First-principles data

According to SevenNet-0 (machine-learned potential), Pb substituting for Ti in LiNbO3-type ZnTiO3 (space group R3c) (1 in 8) has a substitution energy of 7.09 eV.